DFT results

Calculations on Cs3KCdCl6 (space group R-3c) with r2SCAN+rVV10 yield an average net Bader charge per Cs atom of 0.86 e, an average net Bader charge per K atom of 0.85 e, an average net Bader charge per Cd atom of 1.20 e and an average net Bader charge per Cl atom of -0.77 e.

With r²SCAN, we obtain for Ir-193 Mossbauer data on Ga4Ir5Ru (space group No. 123) a ⟨δ⟩ relative to Ir metal of -0.55 mm/s.

Calculations on Ga3InAu4Sr2 (space group No. 115) with r²SCAN yield a plasma frequency ω_p of 5.11 eV, a √⟨v_F²⟩ of 7.47 ×10⁵ m/s, a product of electrical resistivity ρ and carrier mean free path λ of 14.6 ×10⁻¹⁶ Ω m², a lowest plasma frequency ω_p of 3.55 eV, a max. plasma freq. of 5.73 eV and a ρλ product along the best axis of 11.4 ×10⁻¹⁶ Ω m².

Calculations on Ga4ZnTi5 (space group No. 123) with r²SCAN yield a logarithmic derivative of the magnetic moment with respect to volume of 1.90 and a modulus of hydrostatic compression of 123 GPa.

Calculations on MnMgB2O5 (space group No. 2) with r2SCAN+U yield a bulk/shear modulus ratio of 2.37, a v_l of 7.60 km s⁻¹, a shear-wave speed c_s of 3.95 km s⁻¹, a Debye velocity of 4.42 km s⁻¹, a Debye temperature (Θ_D) of 612 K and a minimum lattice thermal conductivity of 1.9 W/m·K.

With r²SCAN, we obtain for AlMgSr6 (space group No. 139) an electronic DOS at the Fermi energy of 0.74 per eV per atom.

With r²SCAN, we obtain for Rb2Th(AsO4)2 (space group P21/c) a Rb 4p PDOS per atom integrated over occupied states of 6.0, a centre of gravity of the occupied Rb 4p states with respect to the top of the valence band of -8.20 eV, a Th 6d PDOS per atom integrated over occupied states of 1.3, a centre of gravity of the occupied Th 6d states with respect to the top of the valence band of -2.75 eV, a Th 5f PDOS per atom integrated over occupied states of 0.6 and a centre of gravity of the occupied Th 5f states with respect to the top of the valence band of -1.55 eV.

Calculations on In7Au2Sr3 (space group No. 166) with r²SCAN yield an interband part of Im ε(ω) at a photon energy of 3 eV of 11 and an interband part of Im ε(ω) at a photon energy of 5 eV of 3.8.

With r²SCAN, we obtain for Pt3LaGe (space group No. 99) a heat of formation of -1.02 eV per atom.

With HSE06, we obtain for Ni3K2F8 (space group No. 12) a largest sphere-integrated Ni moment magnitude of 1.76 μ_B.

With r²SCAN, we obtain for Mg15Mn (space group P-6m2) a mean Mg Bader volume of 17.3 Å³ and a mean Mn Bader volume of 64.0 Å³.

Calculations on Na3UGe2Se6 (space group C2/m) with r2SCAN+rVV10 yield an effective electron mass in the b direction of 5.4 m0, a m_e* (18° from [100]) of 11 m0 and an electron mass 18° off the ab-plane normal of 25 m0.

With r²SCAN, we obtain for Al2AuCuO4 (space group No. 187) a bulk modulus K of 192 GPa.

With r2SCAN+rVV10, we obtain for C20H26O16Zn2 (space group No. 2) a single-crystal elastic constant C45 of 3.9 GPa, a single-crystal elastic constant C46 of 8.2 GPa and a single-crystal elastic constant C56 of 1.5 GPa.

With r²SCAN, we obtain for Y2NiPt4Ge3 (space group P-4m2) (remark: elastically unstable) a single-crystal elastic constant C11 of 171 GPa, a single-crystal elastic constant C12 of 117 GPa, a single-crystal elastic constant C13 of 148 GPa, a single-crystal elastic constant C33 of 214 GPa, a single-crystal elastic constant C44 of 32.1 GPa and a single-crystal elastic constant C66 of -11.7 GPa.

With r²SCAN, we obtain for Al3Pd12Ti (space group No. 123) a volume per atom of 14.6 Å³ per atom.